Relaxed structures from a DFT study of the aqueous cleavage of the Si-O bond of SiF-O at a corner of the cube Si8O12, whose other corners bear H (a cluster model of SiO2) by HF2⁻; 3 further explicit waters

They can include metastable forms and fragments. Learned potentials proposed many of the starting structures.

The reactants' complex (3 F, 14 H, 15 O and 8 Si atoms, charge -1, singlet), relaxed in B3LYP-D4 in a continuum of water:
40
pbc="F F F"
F -0.55 -3.406 -0.615
Si -0.771 -1.895 -0.168
O -2.337 -1.712 0.169
Si -3.577 -0.78 0.694
O -3.216 -0.228 2.182
Si -2.195 0.596 3.156
O -2.047 2.119 2.594
Si -1.666 3.167 1.403
O -2.576 2.83 0.09
Si -3.044 1.766 -1.053
O -3.74 0.479 -0.328
O -1.733 1.258 -1.879
Si -0.242 0.607 -1.93
O 0.746 1.423 -0.932
Si 1.122 2.007 0.545
O -0.093 2.996 1.02
O 1.22 0.779 1.61
Si 0.603 -0.556 2.301
O -0.738 -0.133 3.135
O 0.139 -1.604 1.126
O -0.338 -0.951 -1.41
F 3.41 -1.456 1.027
F 3.786 0.385 -0.271
O 3.371 -0.141 -2.815
O 2.807 -3.602 -0.526
O 1.937 -2.463 -2.952
H -4.806 -1.565 0.728
H -2.723 0.616 4.517
H -1.927 4.534 1.844
H -3.996 2.395 -1.963
H 0.271 0.624 -3.295
H 2.361 2.773 0.503
H 1.551 -1.187 3.208
H 3.582 -0.547 0.399
H 2.955 0.633 -3.223
H 3.503 0.102 -1.863
H 2.499 -3.222 -1.378
H 3.003 -2.821 0.037
H 2.43 -1.604 -2.932
H 1.02 -2.217 -2.755

The products' complex (3 F, 14 H, 15 O and 8 Si atoms, charge -1, singlet), relaxed in B3LYP-D4 in a continuum of water:
40
pbc="F F F"
F 1.016 1.852 3.604
Si 0.748 0.678 2.408
O 0.312 -0.491 1.185
Si 0.68 -2.047 1.044
O 2.14 -2.221 0.295
Si 2.993 -1.47 -0.872
O 2.292 -1.774 -2.322
Si 0.93 -1.524 -3.182
O -0.281 -2.416 -2.553
Si -1.293 -2.67 -1.294
O -0.439 -2.775 0.082
O -2.346 -1.429 -1.207
Si -2.634 0.161 -0.982
O -1.427 1.057 -1.608
Si -0.011 1.386 -2.334
O 0.53 0.053 -3.098
O 1.069 1.876 -1.222
Si 2.306 1.548 -0.176
O 3.004 0.135 -0.628
O 1.794 1.556 1.335
O -2.735 0.509 0.609
F -0.386 -0.078 3.488
F 2.001 -0.294 3.013
O -2.712 -1.143 2.631
O -0.715 1.742 1.856
O -0.209 3.992 0.538
H 0.72 -2.812 2.293
H 4.36 -1.987 -0.893
H 1.152 -1.911 -4.573
H -2.031 -3.912 -1.517
H -3.883 0.509 -1.669
H -0.208 2.456 -3.313
H 3.309 2.603 -0.366
H -2.815 -0.208 1.312
H -1.842 -0.849 2.987
H -1.023 4.443 0.267
H -0.506 2.596 1.381
H -1.429 1.285 1.337
H 0.182 3.662 -0.289
H -2.611 -2.088 2.436

An intermediate (3 F, 14 H, 15 O and 8 Si atoms, charge -1, singlet), relaxed in B3LYP-D4 in a continuum of water:
40
pbc="F F F"
F -2.081 -0.967 2.42
Si -1.206 0.059 1.487
O -1.94 1.359 0.777
Si -1.712 2.82 0.132
O -0.121 3.198 0.158
Si 1.367 2.965 -0.466
O 1.245 2.784 -2.084
Si 0.821 1.862 -3.362
O -0.807 1.83 -3.477
Si -2.23 1.719 -2.681
O -2.213 2.769 -1.428
O -2.417 0.207 -2.113
Si -1.773 -1.146 -1.45
O -0.351 -1.446 -2.218
Si 1.227 -1.056 -2.305
O 1.373 0.346 -3.14
O 1.831 -0.834 -0.808
Si 1.822 0.042 0.571
O 2.023 1.621 0.175
O 0.434 -0.131 1.363
O -1.511 -1.005 0.128
F -0.952 0.984 2.943
F 1.268 -4.184 -0.811
O 0.714 -0.495 4.532
O -0.18 -3.37 0.966
O 1.282 -2.826 3.173
H -2.464 3.858 0.837
H 2.213 4.119 -0.166
H 1.39 2.422 -4.585
H -3.321 2.056 -3.592
H -2.68 -2.263 -1.731
H 1.975 -2.098 -3.002
H 2.945 -0.389 1.404
H 0.107 0.086 4.026
H 0.258 -0.669 5.37
H 1.066 -1.983 3.646
H -0.642 -2.55 0.688
H 0.676 -3.826 -0.076
H 2.215 -2.739 2.926
H 0.35 -3.129 1.774

An intermediate (3 F, 14 H, 15 O and 8 Si atoms, charge -1, singlet), relaxed in B3LYP-D4 in a continuum of water:
40
pbc="F F F"
F -0.859 -0.955 2.909
Si 0.33 -0.231 1.953
O -0.909 0.806 1.277
Si -1.032 2.23 0.542
O 0.366 3.083 0.446
Si 1.778 3.345 -0.321
O 1.616 2.989 -1.907
Si 1.387 1.977 -3.159
O -0.192 1.563 -3.224
Si -1.37 0.977 -2.253
O -1.575 1.987 -0.995
O -0.916 -0.485 -1.703
Si -0.013 -1.66 -1.05
O 1.526 -1.518 -1.558
Si 2.8 -0.609 -2.025
O 2.274 0.626 -2.954
O 3.565 0.005 -0.718
Si 2.975 0.778 0.616
O 2.957 2.399 0.306
O 1.459 0.31 0.783
O -0.153 -1.617 0.602
F 0.767 0.882 3.14
F 1.439 -1.381 2.543
O -3.38 -0.447 1.126
O -1.041 -3.798 1.555
O -3.585 -3.043 1.911
H -2.014 3.086 1.218
H 2.163 4.747 -0.177
H 1.768 2.63 -4.409
H -2.609 0.865 -3.02
H -0.524 -2.968 -1.469
H 3.729 -1.435 -2.793
H 3.885 0.532 1.737
H -2.471 -0.07 1.203
H -3.601 -0.382 0.186
H -3.522 -2.087 1.652
H -0.499 -2.492 1.034
H -0.625 -4.013 2.404
H -3.899 -3.038 2.828
H -1.993 -3.589 1.766

An intermediate (3 F, 14 H, 15 O and 8 Si atoms, charge -1, singlet), relaxed in B3LYP-D4 in a continuum of water:
40
pbc="F F F"
F 1.339 -1.409 -2.485
Si 1.39 -0.54 -1.001
O 0.291 -1.764 -0.309
Si -0.295 -2.1 1.151
O 0.677 -1.728 2.423
Si 1.183 -0.608 3.491
O -0.042 0.407 3.865
Si -1.136 1.56 3.517
O -2.374 0.882 2.696
Si -2.582 0.049 1.298
O -1.73 -1.33 1.381
O -2.069 0.97 0.066
Si -0.926 1.622 -0.911
O -0.114 2.763 -0.058
Si 0.498 3.234 1.377
O -0.465 2.72 2.592
O 1.994 2.611 1.607
Si 2.486 1.045 1.412
O 2.414 0.279 2.875
O 1.39 0.349 0.48
O -0.026 0.455 -1.587
F 2.748 -1.47 -0.521
F 2.449 0.588 -1.741
O -1.303 -0.624 -3.495
O 0.731 -0.989 -5.055
O -1.343 -2.839 -2.237
H -0.57 -3.541 1.241
H 1.642 -1.274 4.71
H -1.644 2.149 4.755
H -4.005 -0.251 1.144
H -1.632 2.325 -1.991
H 0.577 4.694 1.412
H 3.88 1.051 0.964
H -1.441 -1.559 -3.084
H -0.624 -0.738 -4.242
H -0.734 -2.513 -1.523
H -0.774 -0.135 -2.741
H 1.082 -0.185 -5.468
H -2.177 -3.057 -1.792
H 1.235 -1.099 -4.218
